First-principles data

Compound & Case & Method & Remark & Fermi-referenced Ru 3d5/2 XPS binding energy calibrated to a single measured peak [eV] & Ru 3d5/2 chemical shift referenced to the substrate's own Ru 3d5/2 line [eV] \\
\hline
bare Ru(0001) slab & surface Ru atom (bonded to 9 Ru, and to 2 C and Mg of the adsorbate; 0.1 Å above the adsorbate-free surface's top heavy atom; one of 2 alike) beside intact adsorbed MgCp2, coverage 0.99 per nm² & RPBE ΔSCF on r²SCAN+rVV10 geometries & its lab check passed, but had no case like this; partly dissociated, with a bond stretched by over 18% & 279.78 & -0.22 \\